Simulation summary

When a free-standing (011) film of 8 cation layers cut from non-polar orthorhombic (Pbcn) ZrO2 (indexed on a 5.0 × 5.6 × 5.2 Å cell, with 2 H2O taken up on each face per 38 Å² cell) is calculated with LDA on r2SCAN+rVV10 geometries (remark: the same calculation in r2SCAN+rVV10 missed its lab check; the Pbcn crystal isn't quite a minimum; it may have no barrier to the lower form; rough, as the bare film leaves this phase; only metastable), the E_ads per H₂O on the clean slab (negative if exothermic) is -1.564 eV.
When a free-standing (101) film of 8 cation layers cut from polar orthorhombic (Pca21) Hf0.5Zr0.5O2 (polar axis c, Hf and Zr in alternate planes, at -1.5% biaxial strain, with 1 × (OH⁻ added on the positive face and H⁺ added on the negative face) per 36 Å² cell) is calculated with r2SCAN+rVV10 (remark: not checked against measurements; rough, as the bare film leaves this phase), the E(products) − E(reactants) per pair of charges put on the faces when the bare slab takes up H₂O is -3.541 eV.
We ran LDA on r2SCAN+rVV10 geometries on a freestanding HfO₂ membrane with (001) faces and 2 cation layers, derived from the tetragonal P42/nmc polymorph (indices w.r.t. 3.6×3.6×5.2 Å cell, O swapped for 2 F on both sides, 2× per side per 25 Å²) (remark: not checked against measurements; the film left that phase as it relaxed, and what it became depends on the search; the bare film was held to its symmetry) and found that its reaction energy ΔE_r of the pristine film with HF, releasing H₂O, per O replaced by 2 F (negative if favourable) is -2.459 eV.